ScN (Fm-3m), in shear on (111) along [11-2], other stresses relaxed; r2SCAN; strain normal to the plane (at 1.4% shear strain) 0.0 %; strain normal to the plane (at 3.5% shear strain) 0.1 %; strain normal to the plane (at 7% shear strain) 0.4 %
Al3 Sc1 (Pm-3m, cubic), L1_2 structure, equibiaxial tension in the (111) plane with equal in-plane strains, free along the normal; r2SCAN; strain normal to the plane (at 0.8% biaxial strain) -0.3 %; strain normal to the plane (at 2% biaxial strain) -0.7 %; strain normal to the plane (at 4% biaxial strain) -1.6 %; strain normal to the plane (at 6% biaxial strain) -2.5 %; strain normal to the plane (at 8% biaxial strain) -3.2 %; strain normal to the plane (at 10% biaxial strain) -4.0 %